compound, space group, system, method, "defect formation energy E_f (EF at midgap, most favorable chemical potentials) [eV]", "formation energy of the interstitial with the Fermi level at midgap, referenced to the pure element [eV]"
PbZrO3, Pbam, interstitial Li, "the study of a defect (r2SCAN, against HSE06's band edges)", 0.59, -1.42